Calculated properties

- Hg6SSe5 [P3m1]: PBEsol (remark: doubtful) polycrystalline shear modulus in the Voigt-Reuss-Hill approximation 13.15 GPa, polycrystalline Young's modulus (Hill) 36.40 GPa, C11 70.04 GPa, C12 48.09 GPa, C13 37.42 GPa, C33 83.87 GPa
- NiAu2Fe [P4/mmm]: PET-OMat-S (machine-learned potential) (remark: not the ground state) polycrystalline shear modulus in the Voigt-Reuss-Hill approximation 35.30 GPa, polycrystalline Young's modulus (Hill) 98.13 GPa, C11 195.6 GPa, C12 111.5 GPa, C13 140.7 GPa, C33 159.4 GPa
- Al2Ta3Zr3C4 [P3m1]: MACE-MPA-0 (machine-learned potential) polycrystalline shear modulus in the Voigt-Reuss-Hill approximation 113.2 GPa, polycrystalline Young's modulus (Hill) 283.9 GPa, C11 354.8 GPa, C12 116.3 GPa, C13 120.0 GPa, C33 309.8 GPa
- In5GaAs5Sb [P3m1]: PBEsol polycrystalline shear modulus in the Voigt-Reuss-Hill approximation 25.42 GPa, polycrystalline Young's modulus (Hill) 65.88 GPa, C11 88.99 GPa, C12 39.08 GPa, C13 29.55 GPa, C33 110.2 GPa
- Ni9Fe2Mn [Cmmm]: PET-OMat-S (machine-learned potential) polycrystalline shear modulus in the Voigt-Reuss-Hill approximation 93.77 GPa, polycrystalline Young's modulus (Hill) 238.2 GPa, Voigt-Reuss-Hill Poisson ratio ν_VRH 0.270, isotropic aggregate VP 5.866 km s⁻¹, shear sound speed (polycrystalline) 3.291 km s⁻¹, θD^el 488.7 K
- Hg4SeTe3 [R3m]: Stillinger-Weber (force field) polycrystalline shear modulus in the Voigt-Reuss-Hill approximation 15.23 GPa, polycrystalline Young's modulus (Hill) 41.00 GPa, C11 66.84 GPa, C12 34.56 GPa, C13 31.89 GPa, C33 68.98 GPa
- Co3Hf3Ge2Si [P-6]: MACE-MPA-0 (machine-learned potential) polycrystalline shear modulus in the Voigt-Reuss-Hill approximation 86.36 GPa, polycrystalline Young's modulus (Hill) 222.4 GPa, C11 258.1 GPa, C12 111.9 GPa, C13 142.8 GPa, C33 261.7 GPa
- Ga3SbAs2 [P3m1]: PBEsol+D3(BJ) (remark: doubtful) polycrystalline shear modulus in the Voigt-Reuss-Hill approximation 33.35 GPa, polycrystalline Young's modulus (Hill) 85.47 GPa, C11 111.7 GPa, C12 49.19 GPa, C13 33.17 GPa, C33 132.1 GPa
- B2NP [Cm]: SevenNet-0+D3(BJ) (machine-learned potential) polycrystalline shear modulus in the Voigt-Reuss-Hill approximation 79.17 GPa, polycrystalline Young's modulus (Hill) 202.5 GPa, Voigt-Reuss-Hill Poisson ratio ν_VRH 0.279, isotropic aggregate VP 9.260 km s⁻¹, shear sound speed (polycrystalline) 5.126 km s⁻¹, θD^el 812.1 K
- TlAlPAs [Pmn21]: PBEsol (remark: doubtful) polycrystalline shear modulus in the Voigt-Reuss-Hill approximation 28.89 GPa, polycrystalline Young's modulus (Hill) 75.17 GPa, Voigt-Reuss-Hill Poisson ratio ν_VRH 0.301, isotropic aggregate VP 4.229 km s⁻¹, shear sound speed (polycrystalline) 2.258 km s⁻¹, θD^el 257.8 K
- Sn2CaBaO6 [Fm-3m]: SevenNet-0 (machine-learned potential) polycrystalline shear modulus in the Voigt-Reuss-Hill approximation 81.23 GPa, polycrystalline Young's modulus (Hill) 204.1 GPa, C11 259.1 GPa, C12 79.82 GPa, C44 76.07 GPa, Voigt-Reuss-Hill Poisson ratio ν_VRH 0.256
- Rh3Ge [Pm-3m]: PET-OMat-S (machine-learned potential) polycrystalline shear modulus in the Voigt-Reuss-Hill approximation 77.49 GPa, polycrystalline Young's modulus (Hill) 206.9 GPa, C11 271.4 GPa, C12 177.7 GPa, C44 108.6 GPa, Voigt-Reuss-Hill Poisson ratio ν_VRH 0.335
- HgZn2SeTe2 [I-4m2], using the Cd2HgSeTe2 cell parameters: PBEsol+D3 polycrystalline shear modulus in the Voigt-Reuss-Hill approximation 16.68 GPa, polycrystalline Young's modulus (Hill) 41.29 GPa, C11 51.70 GPa, C12 9.86 GPa, C13 18.66 GPa, C33 38.78 GPa
- GaFe3O6 [R3]: PET-OMat-S (machine-learned potential) polycrystalline shear modulus in the Voigt-Reuss-Hill approximation 83.44 GPa, polycrystalline Young's modulus (Hill) 217.9 GPa, C11 321.2 GPa, C12 147.9 GPa, C13 117.9 GPa, C33 279.4 GPa
- Pd2LiBi [Fm-3m]: PET-OMAD-S (machine-learned potential) polycrystalline shear modulus in the Voigt-Reuss-Hill approximation 13.89 GPa, polycrystalline Young's modulus (Hill) 39.79 GPa, C11 102.0 GPa, C12 96.67 GPa, C44 34.62 GPa, Voigt-Reuss-Hill Poisson ratio ν_VRH 0.433
- Sn7Si3 [Imm2]: PET-OMAD-S (machine-learned potential) polycrystalline shear modulus in the Voigt-Reuss-Hill approximation 16.40 GPa, polycrystalline Young's modulus (Hill) 45.08 GPa, Voigt-Reuss-Hill Poisson ratio ν_VRH 0.374, isotropic aggregate VP 3.580 km s⁻¹, shear sound speed (polycrystalline) 1.605 km s⁻¹, θD^el 187.2 K
- SnZn2SiO6 [R3]: rigid-ion Morse (force field) polycrystalline shear modulus in the Voigt-Reuss-Hill approximation 67.76 GPa, polycrystalline Young's modulus (Hill) 178.0 GPa, C11 325.7 GPa, C12 140.6 GPa, C13 67.83 GPa, C33 255.9 GPa
- Pd3Co11 [P3m1]: EAM (force field) polycrystalline shear modulus in the Voigt-Reuss-Hill approximation 57.19 GPa, polycrystalline Young's modulus (Hill) 155.1 GPa, C11 257.9 GPa, C12 158.0 GPa, C13 122.8 GPa, C33 290.5 GPa
- Mg3HgS2Te2 [P3m1]: PET-OMat-S (machine-learned potential) polycrystalline shear modulus in the Voigt-Reuss-Hill approximation 14.14 GPa, polycrystalline Young's modulus (Hill) 37.96 GPa, C11 61.39 GPa, C12 32.98 GPa, C13 27.60 GPa, C33 61.91 GPa
- Mo2Ba3O7 [I4/mmm]: PET-OMAD-S (machine-learned potential) polycrystalline shear modulus in the Voigt-Reuss-Hill approximation 64.06 GPa, polycrystalline Young's modulus (Hill) 166.6 GPa, C11 255.3 GPa, C12 92.27 GPa, C13 87.29 GPa, C33 213.8 GPa
- SnCd2GeO6 [R3], using the Zn2SnGeO6 cell parameters: PBEsol polycrystalline shear modulus in the Voigt-Reuss-Hill approximation 86.85 GPa, polycrystalline Young's modulus (Hill) 234.8 GPa, C11 448.7 GPa, C12 268.8 GPa, C13 191.7 GPa
- AlCNi3 [Pm-3m]: MACE-MPA-0 (machine-learned potential) polycrystalline shear modulus in the Voigt-Reuss-Hill approximation 67.19 GPa, polycrystalline Young's modulus (Hill) 179.8 GPa, C11 333.6 GPa, C12 110.9 GPa, C44 47.33 GPa, Voigt-Reuss-Hill Poisson ratio ν_VRH 0.338
- MnCuSeTe [Cm]: MACE-MPA-0 (machine-learned potential) polycrystalline shear modulus in the Voigt-Reuss-Hill approximation 11.55 GPa, polycrystalline Young's modulus (Hill) 32.66 GPa, frequency of the highest optical mode at Γ in the computed cell 173.5 cm^-1, Voigt-Reuss-Hill Poisson ratio ν_VRH 0.413, isotropic aggregate VP 3.438 km s⁻¹, shear sound speed (polycrystalline) 1.321 km s⁻¹
- MgCd2ZnS4 [P3m1]: MACE-MPA-0+D3(BJ) (machine-learned potential) polycrystalline shear modulus in the Voigt-Reuss-Hill approximation 16.09 GPa, polycrystalline Young's modulus (Hill) 44.35 GPa, C11 82.83 GPa, C12 52.04 GPa, C13 42.93 GPa, C33 103.7 GPa
- ZrHf4N5 [R-3m]: PET-OMat-S (machine-learned potential) polycrystalline shear modulus in the Voigt-Reuss-Hill approximation 135.1 GPa, polycrystalline Young's modulus (Hill) 343.0 GPa, C11 419.3 GPa, C12 150.2 GPa, C13 178.2 GPa, C33 385.0 GPa
- ThOS [P4/nmm]: PBEsol polycrystalline shear modulus in the Voigt-Reuss-Hill approximation 70.16 GPa, polycrystalline Young's modulus (Hill) 181.6 GPa, C11 250.9 GPa, C12 94.73 GPa, C13 109.1 GPa
- In6P3As2Sb [P3m1]: MACE-MPA-0+D3(BJ) (machine-learned potential) polycrystalline shear modulus in the Voigt-Reuss-Hill approximation 21.04 GPa, polycrystalline Young's modulus (Hill) 56.57 GPa, C11 96.46 GPa, C12 45.94 GPa, C13 39.86 GPa, C33 100.1 GPa
- Ga3PAs2 [Imm2]: PBEsol polycrystalline shear modulus in the Voigt-Reuss-Hill approximation 46.34 GPa, polycrystalline Young's modulus (Hill) 115.1 GPa
- GaAs [P6_3/mmc]: SevenNet-0 (machine-learned potential) polycrystalline shear modulus in the Voigt-Reuss-Hill approximation 5.38 GPa, polycrystalline Young's modulus (Hill) 15.70 GPa, ΔE relative to the ZB phase 326.9 meV atom⁻¹, Voigt-Reuss-Hill Poisson ratio ν_VRH 0.459, isotropic aggregate VP 3.426 km s⁻¹, shear sound speed (polycrystalline) 0.942 km s⁻¹; vs experiment: GaAs (F-43m): Poisson's ratio 0.24, longitudinal speed of sound 5.24 km/s, transverse speed of sound 3.35 km/s (300 K); GaAs (phase not stated): shear modulus 46.6 GPa (isotropic average); GaAs (zincblende, F-43m): Young's modulus 120 GPa
- Mo2W2S7Se [P3m1]: MACE-MPA-0+D3(BJ) (machine-learned potential) polycrystalline shear modulus in the Voigt-Reuss-Hill approximation 40.99 GPa, polycrystalline Young's modulus (Hill) 102.8 GPa, C11 266.3 GPa, C12 60.66 GPa, C13 16.59 GPa, C33 64.22 GPa
- hexagonal CdS: PBE+D3 polycrystalline shear modulus in the Voigt-Reuss-Hill approximation 14.69 GPa, polycrystalline Young's modulus (Hill) 40.66 GPa, C11 80.80 GPa, C12 52.21 GPa, C13 43.74 GPa; vs experiment: shear modulus 15 GPa (hexagonal, 293 K, polycrystal average from single-crystal data), Young's modulus 42 GPa, C11 83.1 GPa (wurtzite), C12 54 GPa (greenockite, single crystal, 298 K), C13 46.2 GPa (hexagonal, single crystal)
- Ga4ZnCdO8 [F-43m]: MACE-MPA-0 (machine-learned potential) polycrystalline shear modulus in the Voigt-Reuss-Hill approximation 60.18 GPa, polycrystalline Young's modulus (Hill) 160.2 GPa, C11 203.8 GPa, C12 135.1 GPa, C44 87.61 GPa, Voigt-Reuss-Hill Poisson ratio ν_VRH 0.331